HSE06 on r2SCAN geometries run on a-GaZnO (Ga:Zn = 1:2), Zn atom (bonded to 3 O; to 4 O without the defect; 2.66 Å from the defect) at an O vacancy holding one H (charge +1; as H on metal; the missing O was bonded to 4 Zn; nearest metals Zn at 1.7 Å, Zn at 2.0 Å, Zn at 2.2 Å, Zn at 2.7 Å and Zn at 3.2 Å) (remark: such values missed their lab check; a learned potential made the glass) finished: zinc-67 quadrupolar coupling C_Q = 42.6 MHz
r²SCAN run on a-InZnO (In:Zn = 1:5), Zn atom (bonded to 4 O; 3.93 Å from the defect) at interstitial H (charge -1; as H on metal; nearest metals Zn at 1.7 Å, Zn at 1.7 Å, Zn at 2.9 Å, Zn at 3.1 Å and Zn at 3.2 Å) (remark: such values missed their lab check; a learned potential made the glass; usually not the lowest form at this charge) finished: zinc-67 quadrupolar coupling C_Q = 19.0 MHz, EFG asymmetry parameter η = 0.78
HSE06 on r2SCAN geometries run on amorphous Ga-Zn oxide (Ga:Zn = 1:5), Zn atom (bonded to 4 O at 1.89 to 2.03 Å), defect-free, quenched sample 6 (remark: such values missed their lab check; a learned potential made the glass) finished: zinc-67 quadrupolar coupling C_Q = -23.1 MHz
r²SCAN run on a-InZnO (In:Zn = 1:2), Zn atom (bonded to 5 O; 3.20 Å from the defect) at interstitial H (charge -1; as H on metal; nearest metals Zn at 1.7 Å, Zn at 1.8 Å, In at 2.9 Å, Zn at 3.0 Å and Zn at 3.2 Å) (remark: such values missed their lab check; a learned potential made the glass; usually not the lowest form at this charge) finished: zinc-67 quadrupolar coupling C_Q = 19.3 MHz, EFG asymmetry parameter η = 0.22